| Crystal | Case | Functional | Remark | Result |
|---|---|---|---|---|
| an interstitial H2 molecule in amorphous In-Ga oxide (In:Ga = 3:1) | mean over sites beside voids | HISS + transition-state theory with r2SCAN prefactors | a learned potential made the glass; not checked against measurements | log10 of the lowest-barrier hop's rate per second (charge 0, from H2 to one H on metal and a hydroxyl, at 100 °C) 3.9; log10 of the lowest-barrier hop's rate per second (charge 0, from H2 to one H on metal and a hydroxyl, at 250 °C) 6.4; log10 of the lowest-barrier hop's rate per second (charge 0, from H2 to one H on metal and a hydroxyl, at 400 °C) 7.7 |
| single H atom trapped in an O vacancy in amorphous InGaZnO₄, cooled at 270 K/ps | mean over sites | HSE06 (relaxed in HSE06) + transition-state theory with r2SCAN prefactors | a learned potential made the glass; not checked against measurements; in r2SCAN it would probably ionise first at some sites | log10 of the lowest-barrier hop's rate per second (charge +1, from H on metal to a hydroxyl, at 100 °C) -3.3; log10 of the lowest-barrier hop's rate per second (charge +1, from H on metal to a hydroxyl, at 250 °C) 1.4; log10 of the lowest-barrier hop's rate per second (charge +1, from H on metal to a hydroxyl, at 400 °C) 4.1 |
| interstitial H in amorphous Ga-Zn oxide (Ga:Zn = 2:1) | mean over sites | DD-PBE0 + transition-state theory with r2SCAN prefactors | a learned potential made the glass; not checked against measurements | log10 of the lowest-barrier hop's rate per second (charge +1, the proton moves to another O, at 100 °C) 4.3; log10 of the lowest-barrier hop's rate per second (charge +1, the proton moves to another O, at 250 °C) 6.8; log10 of the lowest-barrier hop's rate per second (charge +1, the proton moves to another O, at 400 °C) 8.1 |
| single hydrogen atom at an oxygen vacancy site in amorphous In-Ga-Zn oxide, cation ratio In:Ga:Zn = 1:4:1 | mean over sites | HSE06 (relaxed in HSE06) + transition-state theory with r2SCAN prefactors | a learned potential made the glass; not checked against measurements | log10 of the lowest-barrier hop's rate per second (charge +1, H moves among the metals, at 100 °C) -13.5; log10 of the lowest-barrier hop's rate per second (charge +1, H moves among the metals, at 250 °C) -5.8; log10 of the lowest-barrier hop's rate per second (charge +1, H moves among the metals, at 400 °C) -1.5 |
| O vacancy with two H inside, in amorphous InGaO (cation ratio In:Ga = 1:5) | mean over sites | HSE06 (relaxed in HSE06) + transition-state theory with r2SCAN prefactors | a learned potential made the glass; not checked against measurements | log10 of the lowest-barrier hop's rate per second (charge 0, from two H on metals to H2, at 100 °C) -5.9; log10 of the lowest-barrier hop's rate per second (charge 0, from two H on metals to H2, at 250 °C) -0.3; log10 of the lowest-barrier hop's rate per second (charge 0, from two H on metals to H2, at 400 °C) 2.7 |
| single hydrogen atom at an oxygen vacancy site in amorphous In-Ga-Zn oxide, cation ratio In:Ga:Zn = 2:1:2 | mean over sites | HSE06 (relaxed in HSE06) + transition-state theory with r2SCAN prefactors | a learned potential made the glass; not checked against measurements; in r2SCAN it would probably ionise first at some sites | log10 of the lowest-barrier hop's rate per second (charge +1, from H on metal to a hydroxyl, at 100 °C) -2.8; log10 of the lowest-barrier hop's rate per second (charge +1, from H on metal to a hydroxyl, at 250 °C) 1.7; log10 of the lowest-barrier hop's rate per second (charge +1, from H on metal to a hydroxyl, at 400 °C) 4.3 |
| an interstitial H2 molecule in amorphous In-Ga-Zn oxide (In:Ga:Zn = 1:1:2) | mean over sites beside voids | HSE06 (relaxed in HSE06) + transition-state theory with r2SCAN prefactors | a learned potential made the glass; not checked against measurements | log10 of the lowest-barrier hop's rate per second (charge 0, from H2 to one H on metal and a hydroxyl, at 100 °C) 5.6; log10 of the lowest-barrier hop's rate per second (charge 0, from H2 to one H on metal and a hydroxyl, at 250 °C) 7.3; log10 of the lowest-barrier hop's rate per second (charge 0, from H2 to one H on metal and a hydroxyl, at 400 °C) 8.3 |
| single hydrogen atom at an oxygen vacancy site in amorphous In-Ga-Zn oxide, cation ratio In:Ga:Zn = 3:1:2 | mean over sites | HSE06 (relaxed in HSE06) + transition-state theory with r2SCAN prefactors | a learned potential made the glass; not checked against measurements; in r2SCAN it would probably ionise first at some sites | log10 of the lowest-barrier hop's rate per second (charge +1, H moves among the metals, at 100 °C) -8.3; log10 of the lowest-barrier hop's rate per second (charge +1, H moves among the metals, at 250 °C) -2.3; log10 of the lowest-barrier hop's rate per second (charge +1, H moves among the metals, at 400 °C) 1.0 |
| H at an O vacancy site in amorphous Ga Zn oxide with Ga and Zn in the atomic ratio 1:5 | mean over sites | HSE06 (relaxed in HSE06) + transition-state theory with r2SCAN prefactors | a learned potential made the glass; not checked against measurements | log10 of the lowest-barrier hop's rate per second (charge +1, H moves among the metals, at 100 °C) -5.8; log10 of the lowest-barrier hop's rate per second (charge +1, H moves among the metals, at 250 °C) -0.3; log10 of the lowest-barrier hop's rate per second (charge +1, H moves among the metals, at 400 °C) 2.8 |
| vacant O site in amorphous In–Ga–Zn oxide (In:Ga:Zn = 4:2:3) | mean over sites | HSE06 + transition-state theory with r2SCAN prefactors | a learned potential made the glass; not checked against measurements | log10 of the lowest-barrier hop's rate per second (charge +2, the vacancy moves, at 100 °C) 5.1; log10 of the lowest-barrier hop's rate per second (charge +2, the vacancy moves, at 250 °C) 7.4; log10 of the lowest-barrier hop's rate per second (charge +2, the vacancy moves, at 400 °C) 8.7 |
| O vacancy with two H inside, in amorphous InGaZnO (cation ratio In:Ga:Zn = 1:3:6) | mean over sites | DD-PBE0 + transition-state theory with r2SCAN prefactors | a learned potential made the glass; not checked against measurements | log10 of the lowest-barrier hop's rate per second (charge 0, from two H on metals to one H on metal and a hydroxyl, at 100 °C) -2.4; log10 of the lowest-barrier hop's rate per second (charge 0, from two H on metals to one H on metal and a hydroxyl, at 250 °C) 2.0; log10 of the lowest-barrier hop's rate per second (charge 0, from two H on metals to one H on metal and a hydroxyl, at 400 °C) 4.5 |
| hydrogen interstitial (H_i) in amorphous In-Zn oxide with In:Zn = 1:2 | mean over sites | r2SCAN + transition-state theory | a learned potential made the glass; not checked against measurements | log10 of the lowest-barrier hop's rate per second (charge +1, the proton moves to another O, at 100 °C) 3.6; log10 of the lowest-barrier hop's rate per second (charge +1, the proton moves to another O, at 250 °C) 6.4; log10 of the lowest-barrier hop's rate per second (charge +1, the proton moves to another O, at 400 °C) 8.0 |